SbSeCl9 in P21/m | r2SCAN+rVV10 | ⟨q_Bader⟩(Sb): 2.35 e | ⟨q_Bader⟩(Se): 1.33 e | ⟨q_Bader⟩(Cl): -0.41 e
AuY2Zn in P4/mmm | r2SCAN meta-GGA | real part of the dielectric constant at a wavelength of 633 nm: -3.2 | imaginary permittivity ε″ at 633 nm: 12